First-principles data

Within DFT-HSE06, NaTcCl5 in C2/c is found to have a computed direct band gap of 2.48 eV.

Within r2SCAN+rVV10, C7H8N4S in P21 is found to have a bulk modulus of 12 GPa.

Within DFT-r2SCAN, Sr5Pd3 in I4/mcm is found to have a ΔHf of -0.49 eV per atom.

Within DFT-r2SCAN, La2AlSi3 in Imm2 is found to have a hyperbolic window width of 0.00 eV and a mean imaginary part of the interband dielectric function from 800 to 2500 nm of 34.

Within r2SCAN+rVV10, CsGeBr2F in Cm is found to have an effective hole mass parallel to a of 0.21 m0, a b-axis hole mass mh,b of 0.22 m0 and a hole effective mass perpendicular to the ab plane of 2.1 m0.

CaLa4Ga5 in P4/mmm was studied in DFT-r2SCAN, where its (ρλ)_max (worst transport axis) equals 33.7 ×10⁻¹⁶ Ω m².

La2MgPd3Zn4 in P-4m2 was studied in DFT-r2SCAN, where its number of 5d electrons per lanthanum atom in filled states equals 2.4, its centre of gravity of the occupied La 5d states with respect to the Fermi energy equals -2.23 eV, its number of 4f electrons per lanthanum atom in filled states equals 0.2, its centre of gravity of the occupied La 4f states with respect to the Fermi energy equals -1.81 eV, its number of 4d electrons per palladium atom in filled states equals 9.5 and its centre of gravity of the occupied Pd 4d states with respect to the Fermi energy equals -3.25 eV.

Within DFT-r2SCAN, La6Mg5Bi in Cmmm is found to have a reflectance at a wavelength of 450 nm of 51 %, a reflectance at a wavelength of 550 nm of 59 %, a reflectance at a wavelength of 633 nm of 61 % and a reflectance at a wavelength of 650 nm of 61 %.

Sr10Mg5WMo4O30 in P-1 was studied in r2SCAN shifted to the HSE06 gap, where its long-wavelength refractive index equals 2.14, its high-frequency dielectric constant ε∞ equals 4.56, its refractive index at 589 nm equals 2.22, its zero-frequency electronic birefringence Δn(0) equals 0.005, its birefringence value (Δn) at λ = 589 nm equals 0.004 and its Abbe number equals 17.

Within DFT-r2SCAN, LaPd4Te2 in P42/mnm is found to have a mean Bader charge on lanthanum atoms of 1.61 e, a mean Bader charge on palladium atoms of -0.25 e and a mean Bader charge on tellurium atoms of -0.30 e.

Rb3WH7 in Fmm2 was studied in r2SCAN shifted to the HSE06 gap, where its computed offset of the absorption onset above the band gap equals 0.18 eV, its photon energy hν at the 10 per micron onset of direct absorption equals 4.90 eV, its α_dir(589 nm) equals 0.00 per μm and its ideal solar cell efficiency for a 0.5 μm thick absorber with direct absorption only equals 3.4 %.

Gd2C2BrCl in Cm was studied in DFT-HSE06, where its computed bandgap equals 0.00 eV.

AgPd(BF4)F2 in P1 was studied in DFT-r2SCAN, where its hole effective mass at 4° from the a axis equals 2.8 m0 and its mh* (4° from b*) equals 10 m0.

Within DFT-r2SCAN, SrPaNb2O8 in I-4 is found to have an in-plane (ab) electron effective mass of 11 m0 and a c-axis electron effective mass of 15 m0.

CaGaAl in Pnma was studied in DFT-r2SCAN, where its mean imaginary part of the interband dielectric function from 800 to 2500 nm equals 27.

Within DFT-r2SCAN, Ca2CuAl3 in P63/mmc is found to have a ΔHf of -0.33 eV per atom.